DFT results

| Crystal | Case | Functional | Remark | Bader charge of that N [e] |
|---|---|---|---|---|
| N_O defect in melt-quenched amorphous InGaZnO4 (quench rate: 270 K/ps) | charge 0, with N bonded to Zn at 1.89 Å, Ga at 1.90 Å, Zn at 2.07 Å, In at 2.23 Å | DFT-r2SCAN | a learned potential made the glass | -1.36 |